At the r2SCAN+rVV10 level, InTaCl$_{8}$ (P2, #3) (remark: doubtful: it includes the strain energy of another functional's geometry) shows an energy of formation of -1.49 eV/atom.

According to LDA, Ga$_{4}$N$_{3}$F$_{3}$ (C2, #5) has an energy of formation of -1.37 eV/atom.

According to r2SCAN, CaTl$_{2}$Sn (P4/mmm, #123) has an energy of formation of -0.31 eV/atom.

According to PBE, Ti$_{2}$Fe$_{12}$Ni$_{9}$Si$_{6}$ (Fm-3m, #225) has an energy of formation of -0.20 eV/atom.

According to PBE, ZrSn$_{2}$GeO$_{8}$ (Cmm2, #35) has an energy of formation of -2.05 eV/atom.

According to RPBE+D3, HgCdZnTe3 (P3m1) (remark: doubtful: it includes the strain energy of another functional's geometry) has an energy of formation of -0.25 eV/atom.

According to SCAN, MgMnS$_{2}$ (Cm, #8) (remark: not the ground state; doubtful: it includes the strain energy of another functional's geometry) has an energy of formation of -1.22 eV/atom.

According to MACE-MPA-0 (machine-learned potential), MnSiN2 (Cm) has an energy of formation of -0.59 eV/atom.

According to WC, TiSi$_{2}$O$_{6}$ (C222, #21) (remark: doubtful: it includes the strain energy of another functional's geometry) has an energy of formation of -2.83 eV/atom.

According to MACE-MPA-0 (machine-learned potential), Zr$_{2}$NbCN$_{2}$ (Cm, #8) (Cm order with 67% unlike pairs) has an energy of formation of -0.92 eV/atom.

According to PET-OMat-S (machine-learned potential), ZrTaNb4N6 (P3m1) has an energy of formation of -1.07 eV/atom.

At the rev-vdW-DF2 level, WGe$_{2}$SiO$_{8}$ (P3, #143) shows an energy of formation of -1.97 eV/atom.

At the MACE-MPA-0 (machine-learned potential) level, Hf$_{2}$Si$_{3}$C$_{5}$ (R3m, #160) shows an energy of formation of 0.21 eV/atom.

At the RPBE level, AlIn3O6 (R3) (remark: doubtful: it includes the strain energy of another functional's geometry) shows an energy of formation of -1.64 eV/atom.

At the PBEsol level, VW$_{3}$Si$_{4}$ (Pmm2, #25) shows an energy of formation of -0.18 eV/atom.

According to PBEsol, Zr$_{2}$GeSiO$_{8}$ (C2/m, #12) has an energy of formation of -2.77 eV/atom.